DFT results

| Formula | System | Method | Remark | ¹⁷O quadrupolar coupling constant C_Q [MHz] |
|---|---|---|---|---|
| a-InGaZnO4 model prepared by cooling at 3 K/ps | O atom (bonded to 2 In and 1 Zn; 2.55 Å from the defect) at an O vacancy holding one H (charge -1; as H on metal; the missing O was bonded to 2 In, 1 Ga and 1 Zn; nearest metals Zn at 1.7 Å, Ga at 1.7 Å, In at 2.0 Å, In at 2.3 Å and Zn at 3.2 Å) | LAK on r²SCAN geometries | such values missed their lab check; a learned potential made the glass; it may ionize in a larger cell; metals trap two of the electrons, and in HSE06 such forms are almost never as stable as charge +1 | 4.54 |